DFT results

[r2SCAN+rVV10] Cu3VTe4 (P3m1): mean atomic volume = 24.1 Å³/atom